Computed values

With DFT-PBEsol, we obtain for CsCl-type iron monosilicide (+2% biaxial strain in the (001) plane) an average DOS within approximately ±0.2 eV of the Fermi level of 0.385 states/eV per atom, an energy relative to the unstrained structure of 13.30 meV atom⁻¹ and a mean in-plane normal stress in the tension-positive convention of 10.06 GPa.